a (111) superlattice of rock-salt MgO and BeO, 5 and 1 cation planes in turn, stress-free, space group C2/m; DFT-PBEsol (remark: not checked against measurements); theoretical bandgap energy: 4.77 eV
tetragonal (P42/nmc) Hf0.5Zr0.5O2 with Ga on 12.5% of the cation sites and compensating vacancies on 3.12% of the O sites, clamped to the polar phase's (001) plane at +2% biaxial strain, in its own lowest orientation, one quasi-random Hf14Zr14Ga4O62 cell; DFT (r2SCAN) (remark: not checked against measurements; the tetragonal cell is distorted, and is tetragonal only on average); theoretical bandgap energy (counting any defect levels): 4.35 eV
Ce:ZrO2, tetragonal P42/nmc, 6.25% cation-site substitution, dopants ordered into adjacent cation planes in turn perpendicular to the polar-phase c axis, unstrained Zr30Ce2O64 supercell; hybrid DFT (HSE06) (remark: not checked against measurements); theoretical bandgap energy (counting any defect levels): 4.31 eV
wurtzite GaN with 4.17% Er on the cation sublattice, relaxed lattice parameters and positions (zero stress), one Ga46Er2N48 SQS, no configurational averaging; DFT (r2SCAN) (remark: the same calculation in HSE06 missed its lab check; 4f levels left out); theoretical bandgap energy (counting any defect levels): 2.39 eV
antipolar orthorhombic Pbca HfO2 with a cerium cation fraction of 6.25%, ε_xx = ε_yy = +2% referred to the polar phase's (001) plane, this phase's own lowest-energy orientation, one SQS realization, Hf30Ce2O64; r2SCAN+rVV10 (remark: not checked against measurements); theoretical bandgap energy (counting any defect levels): 2.45 eV
lanthanum- and germanium-doped Pca2_1 Hf0.5Zr0.5O2 with the two dopants on 6.25% and 3.12% of the cation sites respectively and 1.56% of the O sites vacant for charge compensation, unstressed, one Zr15Hf14La2GeO63 SQS, +P to −P along the lowest unconstrained path located, 32 f.u. switched; HSE06 on r2SCAN+rVV10 geometries; theoretical bandgap energy (at the transition state): 5.44 eV
monoclinic ZrO2, space group P21/c, with Ga on 3.12% and Nb on 3.12% of cation sites, relaxed lattice parameters and positions (zero stress), one Zr30GaNbO64 SQS, no configurational averaging; DFT-PBEsol (remark: not checked against measurements); theoretical bandgap energy (counting any defect levels): 3.08 eV
wz-Al0.75Sc0.25N with Si and compensating vacancies on 6.25% and 2.08% of the cation lattice sites, respectively, (0001) thin film under 0% biaxial strain, one quasirandom Al32Sc12Si3N48 supercell; r2SCAN+rVV10 (remark: the same calculation in HSE06 missed its lab check); theoretical bandgap energy (counting any defect levels): 3.13 eV
bilayer heterostructure of H-WSTe atop MoSe2 (stacking sequence AbA BaB, Te-W-S with Te at the interface), stacking listed bottom to top, anions in uppercase, layers strained to a common in-plane lattice constant; optB86b-vdW (remark: not checked against measurements); theoretical bandgap energy: 0.65 eV
HfO2 (Pbcn, SG 60), coherent with the (111) plane of the polar phase at +3% biaxial strain, in its own most stable orientation; HSE06 on r2SCAN+rVV10 geometries (remark: not checked against measurements); theoretical bandgap energy: 6.47 eV
Hf0.5Zr0.5O2, polar orthorhombic phase (Pca21), (111) thin film under +3% biaxial strain, one quasirandom Hf16Zr16O64 supercell; DFT (LDA) (remark: not checked against measurements); theoretical bandgap energy: 3.96 eV
rocksalt-structured AlN with 12.5% of its cation sites taken by Mg and 12.5% by Ti, relaxed lattice parameters and positions (zero stress), one Al36Mg6Ti6N48 SQS, no configurational averaging; DFT (r2SCAN) (remark: the same calculation in HSE06 missed its lab check); theoretical bandgap energy (counting any defect levels): 1.45 eV
layer-ordered aluminum-substituted HfO2 in the polar oIII phase (Pca2_1, 12.5 cat.% dopant filling consecutive cation planes in turn normal to a, compensated by V_O on 3.12% of the O sublattice), stress-free Hf28Al4O62 supercell, uniform polarization switching with interchange of the polar and nonpolar layers; HSE06 on r2SCAN+rVV10 geometries; theoretical bandgap energy (at the transition state): 5.84 eV
SrZrO3 (perovskite), epitaxial (110) film, 0% in-plane biaxial strain, P-1 symmetry; DFT-PBEsol (remark: not checked against measurements); theoretical bandgap energy: 3.75 eV
perovskite BaSnO3, (001) film at -2% biaxial strain, space group I4/mcm; DD-PBE0 on r2SCAN+rVV10 geometries (remark: not checked against measurements); theoretical bandgap energy: 3.37 eV
wurtzite GaN with 33.3% Gd on the cation sublattice, (0001) thin film under +3% biaxial strain, one quasirandom Ga32Gd16N48 supercell; DFT (LDA) (remark: the same calculation in HSE06 missed its lab check; 4f levels left out); theoretical bandgap energy (counting any defect levels): 1.60 eV
layered hexagonal (held flat) Al0.67Sc0.33N with O on 12.5% of the anion sites and compensating vacancies on 4.17% of the cation sites, stress-free, one quasi-random Al30Sc16N42O6 cell; DFT-PBEsol (remark: the same calculation in HSE06 missed its lab check); theoretical bandgap energy (counting any defect levels): 1.86 eV
monoclinic (P21/c) ZrO2 with Mn on 3.12% of the cation sites and compensating vacancies on 1.56% of the O sites, stress-free, one quasi-random Zr31MnO63 cell; DFT (LDA) (remark: not checked against measurements); theoretical bandgap energy (counting any defect levels): 0.85 eV
polar orthorhombic (Pca21) HfO2 with Si on 3.12% of the cation sites and uncompensated vacancies on 1.56% of the O sites, stress-free, one quasi-random Hf31SiO63 cell, uniform polarization reversal with the polar and spacer layers swapping roles; HSE06 on r2SCAN+rVV10 geometries (remark: another path to the same state is lower); theoretical bandgap energy (at the transition state): 2.77 eV
rocksalt-structured Al0.75Sc0.25N with 4.17% of its cation sites taken by Ca and 4.17% by Zr, relaxed lattice parameters and positions (zero stress), one Al32Sc12Zr2Ca2N48 SQS, no configurational averaging; HSE06 on r2SCAN+rVV10 geometries (remark: this method missed its lab check); theoretical bandgap energy (counting any defect levels): 2.39 eV
rutile-phase TiO2 with 6 substitutional Hf on the Ti sublattice per 8-formula-unit supercell, single stress-free SQS cell, Cm; HSE06 on r2SCAN+rVV10 geometries (remark: not checked against measurements); theoretical bandgap energy: 4.33 eV
Hf0.5Zr0.5O2:Ce (Pca2₁, Ce on 6.25% of cation sites), (111) epitaxial film, biaxial strain of -2%, alloy modelled by one Hf15Zr15Ce2O64 SQS, spatially uniform switching by oxygen transit through the metal planes, via Pbcm; HSE06 on r2SCAN+rVV10 geometries; theoretical bandgap energy (at the transition state): 4.01 eV
monoclinic (P21/c) HfO2 with Al on 6.25% of the cation sites and compensating vacancies on 1.56% of the O sites, clamped to the polar phase's (001) plane at +3% biaxial strain, in its own lowest orientation, one quasi-random Hf30Al2O63 cell; DFT (r2SCAN) (remark: not checked against measurements); theoretical bandgap energy (counting any defect levels): 4.63 eV
zinc-blende-type GaN alloyed with Ca and Zr at cation fractions of 16.7% and 16.7%, respectively, relaxed lattice parameters and positions (zero stress), one Ga32Ca8Zr8N48 SQS, no configurational averaging; DFT (r2SCAN) (remark: the same calculation in HSE06 missed its lab check); theoretical bandgap energy (counting any defect levels): 1.84 eV
wurtzite AlN with 4.17% Yb on the cation sublattice, zero stress, single Al46Yb2N48 SQS, homogeneous polarization switching via the nonpolar h-BN-like phase; HSE06 on r2SCAN+rVV10 geometries (remark: 4f levels left out); theoretical bandgap energy (at the transition state): 4.41 eV
AlN in the flat-layer P6_3/mmc-type hexagonal structure (planarity imposed), 16.7% of cation sites occupied by Gd, wz (0001) in-plane lattice, ε_∥ = -1%, 1 SQS, Al40Gd8N48; HSE06 on r2SCAN+rVV10 geometries (remark: this method missed its lab check; 4f levels left out); theoretical bandgap energy (counting any defect levels): 3.40 eV
bilayer of GaSe-type In2SSe (Se-In-In-S from the bottom) on InSe in AbbA BaaB stacking, stacking listed bottom to top, anions in uppercase, layers strained to a common in-plane lattice constant; DFT (LDA) (remark: not checked against measurements); theoretical bandgap energy: 1.14 eV
layered hexagonal (held flat) Al0.75Sc0.25N with Ga on 8.33% of the cation sites, clamped to the wurtzite phase's (0001) plane at -2% biaxial strain, one quasi-random Al32Sc12Ga4N48 cell; DFT (LDA) (remark: the same calculation in HSE06 missed its lab check); theoretical bandgap energy (counting any defect levels): 1.71 eV
Lu/Nb co-doped orthorhombic Pbcn HfO2 with 6.25% Lu and 6.25% Nb on the cation sites, relaxed lattice parameters and positions (zero stress), one Hf28Lu2Nb2O64 SQS, no configurational averaging; DFT (r2SCAN) (remark: not checked against measurements); theoretical bandgap energy (counting any defect levels): 3.97 eV
charge-compensated La-doped tetragonal HfO2 (P42/nmc) with La on 18.8% of cation sites and vacancies on 4.69% of O sites, relaxed lattice parameters and positions (zero stress), one Hf26La6O61 SQS, no configurational averaging; DFT-PBEsol (remark: not checked against measurements; the tetragonal cell is distorted, and is tetragonal only on average); theoretical bandgap energy (counting any defect levels): 3.86 eV
perovskite BaTiO3 with 1 Sc for Ti and 1 Ta for Ti in 8 formula units, lowest arrangement found, stress-free, space group Cm; DFT-PBEsol (remark: not checked against measurements); theoretical bandgap energy: 2.06 eV
tetragonal (P42/nmc) Hf0.5Zr0.5O2 with Al on 12.5% of the cation sites and Ta on 12.5% of the cation sites, stress-free, one quasi-random Hf12Zr12Al4Ta4O64 cell; hybrid DFT (HSE06) (remark: not checked against measurements; the tetragonal cell is distorted, and is tetragonal only on average); theoretical bandgap energy (counting any defect levels): 5.29 eV